Simulation summary

At the r2SCAN meta-GGA level, CsZnSbBr4Cl2 [C2] shows a harmonic mean of the directional hole effective masses of 6.089 mₑ, a maximum zone-centre phonon frequency ω_max of the modelled cell of 228.5 cm-1 and an excess enthalpy over a mechanical mixture of P312 CsZnSbCl6 and P312 CsZnSbBr6 of -1.325 meV atom⁻¹.
According to r2SCAN+D4, BaCs2Cl4 [I4/mmm, no. 139] (remark: doubtful) has a harmonic mean of the directional hole effective masses of 3.267 mₑ.